Computed values

We ran r2SCAN ΔSCF on Ag on Cd's site next to a vacancy of Te in zinc-blende CdTe (space group F-43m) (charge +1, atom: Ag with 3 Te at 2.71 Å, part of the defect) (remark: such values missed their lab check, which had only other elements) and found that its Ag 3d core-level shift with respect to Ag_Cd in the -1 charge state is 0.83 eV, its Ag 3d initial-state CLS vs. Ag_Cd (q = -1) is 0.69 eV and its final-state relaxation contribution to the Ag 3d BE shift (reference: Ag on the Cd sublattice at charge -1) is 0.14 eV.